formula & symmetry & case & theory & remark & W-rich equilibrium activation enthalpy of diffusion via V_W, with its most stable site as the zero of energy [eV] & equilibrium activation energy Q for diffusion via W vacancies in the C-rich limit, measured from its lowest-energy site [eV] \\
\hline
WC & No. 187 & Li solute, chemical-potential range limited by precipitation of the pure elements or by vacancies forming spontaneously, without other compounds as competing phases & RPBE on r²SCAN geometries & the same calculation in r2SCAN missed its lab check & 9.74 & 8.92 \\